Formula, System, Method, Remark, Result
CH3F* → CH3* + F* on Ir(100), -, optB88-vdW//rev-vdW-DF2, the same calculation in rev-vdW-DF2 missed its lab check, activation barrier from the adsorbed reactant 1.41 eV; energy of the transition state relative to the gas-phase reactant 1.12 eV
reaction Rh(Me-amd)(CO)2* → Rh(Me-amd)(CO)* + CO* on Rh(111) precovered with 15.9 Zn per nm², "1.57 nm² cell, Me-amd: N,N'-dimethylacetamidinate", optB88-vdW//rev-vdW-DF2, "the same calculation in rev-vdW-DF2 missed its lab check on clean surfaces' barriers; the barrier may be too high, as the path starts above the reactants' lowest state", "activation barrier from the adsorbed reactant 0.90 eV; energy of the transition state relative to the gas-phase reactant -0.55 eV; energy of the transition state less that on the clean surface, both relative to the gas 2.75 eV"
CH3OH* → CH2OH* + H* on Ru(0001) precovered with 5.9 CO/nm², supercell area of 1.02 nm², RPBE//rev-vdW-DF2, -, "activation barrier from the adsorbed reactant 1.02 eV; reverse activation barrier from the separately adsorbed products 0.69 eV; energy of the transition state less that on the clean surface, both relative to the gas 0.20 eV"
the reaction Al(CH3)3* → Al(CH3)2* + CH3* on Mo(321) precovered with 3.0 (CH3)3CN per nm², 1.67 nm² cell, optB88-vdW//rev-vdW-DF2, "the same calculation in rev-vdW-DF2 missed its lab check on clean surfaces' barriers; it may split as it lands; the layer has a lower arrangement that the search missed; the layer rearranges into a higher form than its reference, and a lower one may exist; the search may have missed a lower arrangement of the layer", activation barrier from the adsorbed reactant 0.29 eV